| Compound | Case | Method | Remark | ΔrH(298 K) [kJ/mol] |
|---|---|---|---|---|
| vapor-phase reaction of the amidinate Ir(Me-amd)(CO)2 with CH4 yielding IrH(Me-amd)(CH3)(CO)2 | Me-amd: N,N'-dimethylacetamidinate | PW6B95-D3(BJ)//ωB97X-D3(BJ) | the same calculation in ωB97M-V missed its lab check on transition metals' reaction enthalpies | 56.1 |
| gas-phase addition Ir(Me-amd)(CO) + SiH2Cl2 = Ir(Me-amd)(SiH2Cl)Cl(CO) | Me-amd: N,N'-dimethylacetamidinate | r²SCAN-D4//ωB97X-D3(BJ) | the same calculation in ωB97M-V missed its lab check on transition metals' reaction enthalpies | -217.2 |